First-principles data

PBE0-D3(BJ)/SMD//B3LYP-D4 run on the aqueous cleavage of the B-O bond of B(OH)2-OSi(OH)3 (a cluster model of borosilicate glass) by HF with HCl, 3 further explicit waters, etchant at 1 mol/L, its parts already together, associative path (remark: this method missed its lab check; in ωB97M-V/SMD it lies below a neighboring minimum, so is no barrier from that side) finished: Gibbs energy of the second transition state relative to the separated reactants (H transfer, 25 °C) = 16.0 kJ/mol
B3LYP-D4/C-PCM with no outer waters run on [Ga(C2H4NO2)(H2O)4]²⁺ in aqueous solution, octahedral, singlet, ligand bound by 1 O on N and 1 carbonyl O, protonated at amide N; ligand, in any protonation state: acetohydroxamate finished: highest harmonic wavenumber = 3794 cm-1